DFT results

orthorhombic TmCoC2 (Amm2, orthorhombic) by r2SCAN, at 300 K with vibrations -> vibrationally corrected r²SCAN volume at 300 K 11.53 A^3/atom
half-Heusler TiPdSn (F-43m) by r2SCAN meta-GGA -> computed E_g 0.55 eV
orthorhombic LiAl2Ti2NbO10 (Amm2, orthorhombic) by r2SCAN meta-GGA -> volumetric mass density 3.86 g cm⁻³, energy above the convex hull of competing phases 51 meV/atom, cohesive energy 6.42 eV atom⁻¹
rhombohedral CoTiSe (R3m, rhombohedral) by r2SCAN meta-GGA -> volumetric mass density 6.83 g cm⁻³, energy above the convex hull of competing phases 433 meV/atom, cohesive energy 4.41 eV atom⁻¹, density of states at the Fermi level 0.27 per eV per atom